{"formula": "α-AlF₃(011̄2) at its sixfold-coordinated site", "case": "reaction Al* + 3 F* + 3 HCOOH(g) → Al vacancy + Al(HCOO)3(g) + 3 HF(g) at a top Al atom (originally bonded to 6 F), in-plane supercell area: 1.92 nm2", "xc": "rev-vdW-DF2//r2SCAN+rVV10", "remark": "r2SCAN+rVV10 missed its lab check on which materials etch", "overall reaction energy per atom removed [eV]": 4.83}